Simulation summary

- GaAs (F4̄3m), ordered alloy with C on 1 of 8 Ga sites, cell formula Ga₇CAs₈, SG F4̄3m, charge 0, shear plane (111), shear direction [112̄], other σ_ij = 0: DFT (r2SCAN) Ga-As bond length (most elongated bond of this type) under a shear strain of 0% 2.492 Å, Ga-As bond length (most elongated bond of this type) under a shear strain of 1.4% 2.492 Å, Ga-As bond length (most elongated bond of this type) under a shear strain of 3.5% 2.493 Å, Ga-As bond length (most elongated bond of this type) under a shear strain of 7% 2.496 Å, Ga-As bond length (most elongated bond of this type) under a shear strain of 10.5% 2.501 Å, Ga-As bond length (most elongated bond of this type) under a shear strain of 14% 2.509 Å